| formula | functional | ΔrH(298 K) [kJ mol⁻¹] |
|---|---|---|
| homogeneous gas-phase protolytic reaction between SiCl2(OCH3)2 and CH3OH producing SiCl(OCH3)3 and HCl | CCSD(T)//ωB97X-D3(BJ) | -26.4 |